According to MS-B86bl, tetragonal AuPdSrAsSb (P4/nmm) has a V/N of 22.8 Å³/atom. According to r2SCAN meta-GGA, TiAl3-type InPd3 (uniaxial strain ∥ [100]: -1.5%) has a V/N of 16.0 Å³/atom.